{"formula": "(100) tetragonal Fr2TaOCl5 surface", "sg": "I4mm", "case": "14.2 Å film", "xc": "DFT-PBEsol", "conduction band minimum below the vacuum level [eV]": 4.0}
{"formula": "(100) tetragonal Cd5S4Se surface", "sg": "I-4", "case": "18.6 Å film", "xc": "hybrid DFT (HSE06)", "conduction band minimum below the vacuum level [eV]": 4.8}